Calculated properties

According to ωB97M-V/SMD//B3LYP-D4 with no outer waters and a literature proton hydration energy, H⁺ release from aqueous [Zn(C2H7O7P2)(H2O)4]⁺ to form dissolved [Zn(C2H6O7P2)(H2O)4] (ligand, in any protonation state: 1-hydroxyethane-1,1-diphosphonate) (remark: this method missed its lab check; the method's mean absolute error on like measurements is 4.1 log units) has a negative base-10 logarithm of the acid dissociation constant at 25 °C of -4.5 and a Δ_rG° at 25 °C of -25.5 kJ/mol.
At the ωB97M-V/SMD//B3LYP-D4 with no outer waters and a literature proton hydration energy level, the aqueous equilibrium [Sn(H3SiO4)(OH)3(H2O)2] ⇌ [Sn(H3SiO4)(OH)4(H2O)]⁻ + H⁺ (ligand, in any protonation state: silicate) (remark: this method missed its lab check; the method's mean absolute error on like measurements is 4.1 log units) shows a negative base-10 logarithm of the acid dissociation constant at 25 °C of 2.2 and a Δ_rG° at 25 °C of 12.7 kJ/mol.
According to PBE0-D3(BJ)/SMD//B3LYP-D4 with no outer waters and a literature proton hydration energy, H⁺ dissociation from aqueous [Ru(C2O4)2(H2O)2]⁻ to form [Ru(C2O4)2(OH)(H2O)]²⁻ (ligand, in any protonation state: oxalate) (remark: the same calculation in ωB97M-V/SMD missed its lab check; the method's mean absolute error on like measurements is 4.1 log units) has a negative base-10 logarithm of the acid dissociation constant at 25 °C of 5.9.
At the LC-ωPBE-D3(BJ)/SMD//B3LYP-D4 with no outer waters and a literature proton hydration energy level, the loss of H⁺ and H2O from [Ba(HO2)(H2O)8]⁺ to give [Ba(HO2)(OH)(H2O)6] in water (ligand, in any protonation state: peroxide) (remark: the same calculation in ωB97M-V/SMD missed its lab check; the method's mean absolute error on like measurements is 4.1 log units) shows a negative base-10 logarithm of the acid dissociation constant at 25 °C of 18.7.
At the ωB97M-V/C-PCM//B3LYP-D4 with no outer waters and a literature proton hydration energy level, the aqueous equilibrium [Ce(C6H5O7)(H2O)5]⁺ ⇌ [Ce(C6H5O7)(OH)(H2O)4] + H⁺ (ligand, in any protonation state: citrate) (remark: the same calculation in ωB97M-V/SMD missed its lab check) shows a negative base-10 logarithm of the acid dissociation constant at 25 °C of -2.9.
At the PBE0-D3(BJ)/SMD//B3LYP-D4 with 12 explicit outer waters level, H⁺ release in aqueous medium ([Ge(H2PO4)2(OH)2(H2O)] + H2O ⇄ [Ge(H2PO4)2(OH)3(H2O)]⁻ + H⁺) (ligand, in any protonation state: phosphate) (remark: the same calculation in ωB97M-V/SMD missed its lab check; the method's mean absolute error on like measurements is 2.2 log units; a species may have a lower form) shows a negative base-10 logarithm of the acid dissociation constant at 25 °C of 1.6.
According to ωB97M-V/SMD//B3LYP-D4 with no outer waters and a literature proton hydration energy, the aqueous equilibrium [Co(C3H2O4)(H2O)4]⁺ ⇌ [Co(C3H2O4)(OH)(H2O)3] + H⁺ (ligand, in any protonation state: malonate) (remark: this method missed its lab check; the method's mean absolute error on like measurements is 4.1 log units) has a negative base-10 logarithm of the acid dissociation constant at 25 °C of 0.8 and a Δ_rG° at 25 °C of 4.4 kJ/mol.
At the r²SCAN-D4/SMD//B3LYP-D4 with no outer waters and a literature proton hydration energy level, the aqueous equilibrium [Sc(NH2OH)(H2O)6]³⁺ ⇌ [Sc(NH2O)(H2O)5]²⁺ + H2O + H⁺ (ligand, in any protonation state: hydroxylamine) (remark: the same calculation in ωB97M-V/SMD missed its lab check; the method's mean absolute error on like measurements is 4.0 log units) shows a negative base-10 logarithm of the acid dissociation constant at 25 °C of -2.8.
At the PBE0-D3(BJ)/SMD//B3LYP-D4 with 12 explicit outer waters level, the aqueous equilibrium [Te(HO2)(OH)3(H2O)] ⇌ [TeO(HO2)(OH)2]⁻ + H2O + H⁺ (ligand, in any protonation state: peroxide) (remark: the same calculation in ωB97M-V/SMD missed its lab check; the method's mean absolute error on like measurements is 2.2 log units) shows a negative base-10 logarithm of the acid dissociation constant at 25 °C of 3.7.
At the ωB97M-V/C-PCM//B3LYP-D4 with no outer waters and a literature proton hydration energy level, H⁺ release from aqueous [Mg(C4H5O6)(H2O)5]⁺ to form dissolved [Mg(C4H4O6)(H2O)5] (ligand, in any protonation state: L-tartrate) (remark: the same calculation in ωB97M-V/SMD missed its lab check) shows a negative base-10 logarithm of the acid dissociation constant at 25 °C of -0.3.
At the LC-ωPBE-D3(BJ)/SMD//B3LYP-D4 with no outer waters and a literature proton hydration energy level, the aqueous equilibrium [Hf(C6H4O2)2(H2O)3] ⇌ [Hf(C6H4O2)2(OH)(H2O)2]⁻ + H⁺ (ligand, in any protonation state: catecholate) (remark: the same calculation in ωB97M-V/SMD missed its lab check; the method's mean absolute error on like measurements is 4.1 log units) shows a negative base-10 logarithm of the acid dissociation constant at 25 °C of 4.7.
According to ωB97M-V/SMD//B3LYP-D4 with 12 explicit outer waters, the reaction [La(C6H5O2)(H2O)7]²⁺ ⇌ [La(C6H4O2)(H2O)6]⁺ + H2O + H⁺ in aqueous solution (ligand, in any protonation state: catecholate) (remark: this method missed its lab check; the method's mean absolute error on like measurements is 1.6 log units) has a negative base-10 logarithm of the acid dissociation constant at 25 °C of 4.1 and a Δ_rG° at 25 °C of 23.7 kJ/mol.
According to r²SCAN-D4/SMD//B3LYP-D4 with no outer waters and a literature proton hydration energy, the reaction [Sc(C3H3O4)(H2O)5]²⁺ ⇌ [Sc(C3H2O4)(H2O)4]⁺ + H2O + H⁺ in aqueous solution (ligand, in any protonation state: malonate) (remark: the same calculation in ωB97M-V/SMD missed its lab check; the method's mean absolute error on like measurements is 4.0 log units) has a negative base-10 logarithm of the acid dissociation constant at 25 °C of -2.1.
At the DLPNO-CCSD(T)/CBS//B3LYP-D4 plus ωB97M-V/SMD solvation with no outer waters and a literature proton hydration energy level, the aqueous equilibrium [GeCl(H2O)2]⁺ + H2O ⇌ [GeCl(OH)(H2O)2] + H⁺ (remark: the same calculation in ωB97M-V/SMD missed its lab check; the method's mean absolute error on like measurements is 4.4 log units) shows a negative base-10 logarithm of the acid dissociation constant at 25 °C of -1.9.
At the ωB97M-V/SMD//B3LYP-D4 with no outer waters and a literature proton hydration energy level, the reaction [Hf(C2O4)(H2O)6]²⁺ ⇌ [Hf(C2O4)(OH)(H2O)4]⁺ + H2O + H⁺ in aqueous solution (ligand, in any protonation state: oxalate) (remark: this method missed its lab check; the method's mean absolute error on like measurements is 4.1 log units) shows a negative base-10 logarithm of the acid dissociation constant at 25 °C of -5.2 and a Δ_rG° at 25 °C of -29.8 kJ/mol.
According to ωB97M-V/C-PCM//B3LYP-D4 with no outer waters and a literature proton hydration energy, the aqueous equilibrium [Mn(C2H5O7P2)(H2O)4]⁻ ⇌ [Mn(C2H4O7P2)(H2O)4]²⁻ + H⁺ (ligand, in any protonation state: 1-hydroxyethane-1,1-diphosphonate) (remark: the same calculation in ωB97M-V/SMD missed its lab check) has a negative base-10 logarithm of the acid dissociation constant at 25 °C of 12.1.
According to ωB97M-V/SMD//B3LYP-D4 with no outer waters and a literature proton hydration energy, the equilibrium [Ca(C2H5O7P2)(H2O)6]⁻ ⇌ [Ca(C2H4O7P2)(H2O)5]²⁻ + H2O + H⁺ in aqueous solution (ligand, in any protonation state: 1-hydroxyethane-1,1-diphosphonate) (remark: this method missed its lab check; the method's mean absolute error on like measurements is 4.1 log units) has a negative base-10 logarithm of the acid dissociation constant at 25 °C of 9.2 and a Δ_rG° at 25 °C of 52.8 kJ/mol.
According to r²SCAN-D4/SMD//B3LYP-D4 with no outer waters and a literature proton hydration energy, the reaction [Hf(C2H5NO2)(OH)2(H2O)3]²⁺ ⇌ [Hf(C2H4NO2)(OH)2(H2O)3]⁺ + H⁺ in aqueous solution (ligand, in any protonation state: glycinate) (remark: the same calculation in ωB97M-V/SMD missed its lab check; the method's mean absolute error on like measurements is 4.0 log units) has a negative base-10 logarithm of the acid dissociation constant at 25 °C of 1.3.
According to ωB97M-V/SMD//B3LYP-D4 with no outer waters and a literature proton hydration energy, the aqueous equilibrium [Ce(C2H4O2)(OH)(H2O)7]³⁺ ⇌ [Ce(C2H3O2)(OH)(H2O)6]²⁺ + H2O + H⁺ (ligand, in any protonation state: acetate) (remark: this method missed its lab check; the method's mean absolute error on like measurements is 4.1 log units) has a negative base-10 logarithm of the acid dissociation constant at 25 °C of -8.7 and a Δ_rG° at 25 °C of -49.9 kJ/mol.
According to r²SCAN-D4/SMD//B3LYP-D4 with 12 explicit outer waters, the aqueous protolysis reaction [Au(C3H4N2)(H2O)3]³⁺ ⇄ [Au(C3H4N2)(OH)(H2O)2]²⁺ + H⁺ (ligand, in any protonation state: pyrazole) (remark: the same calculation in ωB97M-V/SMD missed its lab check; the method's mean absolute error on like measurements is 2.6 log units) has a negative base-10 logarithm of the acid dissociation constant at 25 °C of -3.7.
At the ωB97M-V/SMD//B3LYP-D4 with no outer waters and a literature proton hydration energy level, H⁺ release from aqueous [Mn(C2HO4)(H2O)4]⁺ to form dissolved [Mn(C2O4)(H2O)4] (ligand, in any protonation state: oxalate) (remark: this method missed its lab check; the method's mean absolute error on like measurements is 4.1 log units) shows a negative base-10 logarithm of the acid dissociation constant at 25 °C of -1.4 and a Δ_rG° at 25 °C of -8.1 kJ/mol.
At the PBE0-D3(BJ)/SMD//B3LYP-D4 with no outer waters and a literature proton hydration energy level, the aqueous protolysis reaction [Bi(NH2OH)(H2O)7]³⁺ ⇄ [Bi(NH2OH)(OH)(H2O)6]²⁺ + H⁺ (ligand, in any protonation state: hydroxylamine) (remark: the same calculation in ωB97M-V/SMD missed its lab check; the method's mean absolute error on like measurements is 4.1 log units) shows a negative base-10 logarithm of the acid dissociation constant at 25 °C of 1.7.